| formula | space group | functional | result |
|---|---|---|---|
| Y2Co5Si4 | Fmmm | DFT-r2SCAN | average QTAIM atomic volume of Y 14.6 Å³; average QTAIM atomic volume of Co 14.7 Å³; average QTAIM atomic volume of Si 13.7 Å³ |
| TiV2Cr | P4/mmm | DFT-r2SCAN | average QTAIM atomic volume of Ti 12.8 Å³; average QTAIM atomic volume of V 14.6 Å³; average QTAIM atomic volume of Cr 15.0 Å³ |
| Ca4P2Se | Fd-3m | r²SCAN+rVV10 | average QTAIM atomic volume of Ca 16.3 Å³; average QTAIM atomic volume of P 46.3 Å³; average QTAIM atomic volume of Se 58.4 Å³ |
| ScMgGa2 | Cmcm | DFT-r2SCAN | average QTAIM atomic volume of Sc 12.8 Å³; average QTAIM atomic volume of Mg 7.1 Å³; average QTAIM atomic volume of Ga 28.9 Å³ |
| Sc9C2Bi3 | P-3m1 | DFT-r2SCAN | average QTAIM atomic volume of Sc 13.9 Å³; average QTAIM atomic volume of C 18.2 Å³; average QTAIM atomic volume of Bi 41.1 Å³ |
| Ag3CrO4Cl | P4/nmm | DFT-r2SCAN | average QTAIM atomic volume of Ag 18.3 Å³; average QTAIM atomic volume of Cr 7.3 Å³; average QTAIM atomic volume of Cl 22.1 Å³; average QTAIM atomic volume of O 14.5 Å³ |
| Ti3Ta2Nb7 | Immm | DFT-r2SCAN | average QTAIM atomic volume of Ti 12.1 Å³; average QTAIM atomic volume of Ta 21.4 Å³; average QTAIM atomic volume of Nb 19.2 Å³ |
| ordered Mg0.5Zn2.5Ga4 | I-4 | DFT-r2SCAN | average QTAIM atomic volume of Mg 7.2 Å³; average QTAIM atomic volume of Zn 15.9 Å³; average QTAIM atomic volume of Ga 19.8 Å³ |
| C18H22N4O8 | P-1 | r²SCAN+rVV10 | average QTAIM atomic volume of C 9.5 Å³; average QTAIM atomic volume of H 4.1 Å³; average QTAIM atomic volume of O 17.0 Å³; average QTAIM atomic volume of N 13.2 Å³ |
| K2YSbSe4 | P2/m | r²SCAN+rVV10 | average QTAIM atomic volume of K 21.3 Å³; average QTAIM atomic volume of Y 15.4 Å³; average QTAIM atomic volume of Sb 22.3 Å³; average QTAIM atomic volume of Se 37.3 Å³ |
| ScMg2Ag | F-43m | DFT-r2SCAN | average QTAIM atomic volume of Sc 14.3 Å³; average QTAIM atomic volume of Mg 11.5 Å³; average QTAIM atomic volume of Ag 42.9 Å³ |
| C23H14O | P-1 | r²SCAN+rVV10 | average QTAIM atomic volume of C 10.5 Å³; average QTAIM atomic volume of H 6.6 Å³; average QTAIM atomic volume of O 17.4 Å³ |
| CrCu7 | Fm-3m | DFT-r2SCAN | average QTAIM atomic volume of Cr 10.9 Å³; average QTAIM atomic volume of Cu 12.1 Å³ |
| Sr2Co(BO3)2 | C2/m | r²SCAN+U | average QTAIM atomic volume of Sr 15.7 Å³; average QTAIM atomic volume of Co 9.2 Å³; average QTAIM atomic volume of B 1.6 Å³; average QTAIM atomic volume of O 13.7 Å³ |
| TaAu5 | C2/m | DFT-r2SCAN | average QTAIM atomic volume of Ta 13.9 Å³; average QTAIM atomic volume of Au 18.4 Å³ |
| double perovskite La2CoPtO6 | - | r²SCAN+U | average QTAIM atomic volume of La 17.5 Å³; average QTAIM atomic volume of Co 8.6 Å³; average QTAIM atomic volume of Pt 12.2 Å³; average QTAIM atomic volume of O 11.7 Å³ |